Calculated properties

formula, system, theory, remark, Bader charge of Zr (ground state) [e], "Bader charge of Zr (with the core hole, counting its charge) [e]"
bare (-111) surface of monoclinic ZrO2, "surface Zr atom (bonded to 6 O and H; 1.4 Å below the adsorbate-free surface's top heavy atom) beside intact adsorbed SiHMe3, adsorbed at a surface density of 0.75 × 10¹⁴ per cm²", r²SCAN on r²SCAN+rVV10 geometries, "at best metastable, as a reacted form is lower", 2.61, 2.65